C11H12O7S [P21/m]
functional: r²SCAN
r2SCAN gap without the coupling: 3.51 eV

InVO4-I
functional: r²SCAN
r2SCAN gap without the coupling: 3.35 eV

C9H12N4O3 [P-1]
functional: r²SCAN
r2SCAN gap without the coupling: 4.31 eV

alpha-Li3Sb
functional: r²SCAN
r2SCAN gap without the coupling: 0.86 eV
lab value: band gap = 1.0 eV (α, Na3As type, thermal gap, approximate)

C8H7BrClNO [P2_1/c]
functional: r²SCAN
r2SCAN gap without the coupling: 3.62 eV

NaTlGeF6 [P312]
functional: r²SCAN
r2SCAN gap without the coupling: 5.52 eV

Cd2(SeO3)F2 [Pnma]
functional: r²SCAN
r2SCAN gap without the coupling: 4.02 eV

ordered Hf0.75Zr0.25Se2 [R-3m]
functional: r²SCAN
r2SCAN gap without the coupling: 0.64 eV

RbSrVS4 (rubidium strontium vanadium sulfide) [P2_1/m]
functional: r²SCAN
r2SCAN gap without the coupling: 1.69 eV

KMgScCl6 [P-31c]
functional: r²SCAN
r2SCAN gap without the coupling: 4.59 eV

Na2PtIr2S6 [C2/m]
functional: r²SCAN
r2SCAN gap without the coupling: 1.13 eV

K4P21I [Cmcm]
functional: r²SCAN
r2SCAN gap without the coupling: 1.30 eV

Rb2ICl [R-3m]
functional: r²SCAN
r2SCAN gap without the coupling: 4.42 eV

KTlSiF6 [P312]
functional: r²SCAN
r2SCAN gap without the coupling: 5.86 eV

Ag2CdSnS4 (silver cadmium tin sulfide) [Pmn2_1]
functional: r²SCAN
r2SCAN gap without the coupling: 0.76 eV

Li2TiS3 [C2/m]
functional: r²SCAN
r2SCAN gap without the coupling: 1.02 eV

C3H4N2O2 [C2/c]
functional: r²SCAN
r2SCAN gap without the coupling: 4.46 eV

C24H30N6O6S4 [P-1]
functional: r²SCAN
r2SCAN gap without the coupling: 2.91 eV

Li3GaAs2 (lithium gallium arsenide) [Ibam]
functional: r²SCAN
r2SCAN gap without the coupling: 0.38 eV

AgCu(BF4)2 [P-3m1]
functional: r²SCAN
r2SCAN gap without the coupling: 1.17 eV

KTlPbS2 (potassium thallium lead sulfide) [C2/m]
functional: r²SCAN
r2SCAN gap without the coupling: 1.32 eV

C7H6FNO4 [C2/c]
functional: r²SCAN
r2SCAN gap without the coupling: 3.55 eV

CsZnCl3 (cesium zinc chloride) [C2/m]
functional: r²SCAN
r2SCAN gap without the coupling: 5.23 eV

Ba3La2MoO9 (barium lanthanum molybdenum oxide) [P-3m1]
functional: r²SCAN
r2SCAN gap without the coupling: 2.41 eV

NaAgGa2Cl8 (sodium silver gallium chloride) [P-3]
functional: r²SCAN
r2SCAN gap without the coupling: 3.50 eV

NaCuZrTe3 (sodium copper zirconium telluride) [Pnma]
functional: r²SCAN
r2SCAN gap without the coupling: 0.18 eV

C20H20I3N4O2Re [P-1]
functional: r²SCAN
r2SCAN gap without the coupling: 1.95 eV

NaTl2InCl6 [P21/c]
functional: r²SCAN
r2SCAN gap without the coupling: 3.59 eV

C10H12O4 [P-1]
functional: r²SCAN
r2SCAN gap without the coupling: 1.88 eV

CsGeBrF2 [P2_1/m]
functional: r²SCAN
r2SCAN gap without the coupling: 4.00 eV

CaYb2SbBr3 [P4/mmm]
functional: r²SCAN
r2SCAN gap without the coupling: 0.10 eV

TlSb3F18 [P-3]
functional: r²SCAN
r2SCAN gap without the coupling: 3.49 eV